Q: What does r²SCAN give for cubic Ni6MgSc12 (Im-3, #204)?
A: The field gradient Vzz (Sc) is -1.41 ×10²¹ V/m², the field gradient's asymmetry (Sc) is 0.70, the quadrupole coupling size (Sc) is 7.50 MHz, the highest NQR line (Sc) is 1.52 MHz, the field gradient Vzz (Mg) is 0.00 ×10²¹ V/m² and the field gradient Vzz (Ni) is -6.64 ×10²¹ V/m².

Q: What does r²SCAN give for monoclinic AgSr2Ge2 (C2/m, #12)?
A: The field gradient Vzz (Ag) is 16.7 ×10²¹ V/m² and the field gradient's asymmetry (Ag) is 0.21.

Task: estimate the r²SCAN+rVV10 result for monoclinic C12H16O3S (P2_1, #4).
Answer: field gradient Vzz (S) -18.7 ×10²¹ V/m², field gradient's asymmetry (S) 0.28, quadrupole coupling size (S) 31.3 MHz and highest NQR line (S) 15.9 MHz

Q: What does r²SCAN give for orthorhombic SrSbO2I (Cmcm, #63)?
A: The field gradient Vzz (I) is 8.55 ×10²¹ V/m², the field gradient's asymmetry (I) is 0.08, the quadrupole coupling size (I) is 142 MHz and the highest NQR line (I) is 42.6 MHz.

Q: What does r²SCAN+rVV10 give for monoclinic GdK3Cl6 (P2_1/c, #14)?
A: The field gradient Vzz (Gd) is 1.80 ×10²¹ V/m², the field gradient's asymmetry (Gd) is 0.79, the quadrupole coupling size (Gd) is 55.2 MHz and the highest NQR line (Gd) is 30.3 MHz.

Task: estimate the r²SCAN result for LaTa7O19 (P-6c2).
Answer: field gradient Vzz (La) -2.11 ×10²¹ V/m², field gradient's asymmetry (La) 0.00, quadrupole coupling size (La) 10.5 MHz and highest NQR line (La) 2.25 MHz

Task: estimate the r²SCAN result for hexagonal MoTaSi (P-62m, #189).
Answer: field gradient Vzz (Ta) 18.6 ×10²¹ V/m², field gradient's asymmetry (Ta) 0.39, quadrupole coupling size (Ta) 1425 MHz, highest NQR line (Ta) 300 MHz, field gradient Vzz (Mo) 4.23 ×10²¹ V/m² and field gradient's asymmetry (Mo) 0.80

Q: What does r²SCAN+rVV10 give for AuScTe2 (Amm2)?
A: The field gradient Vzz (Sc) is 1.42 ×10²¹ V/m², the field gradient's asymmetry (Sc) is 0.28, the quadrupole coupling size (Sc) is 7.57 MHz and the highest NQR line (Sc) is 1.61 MHz.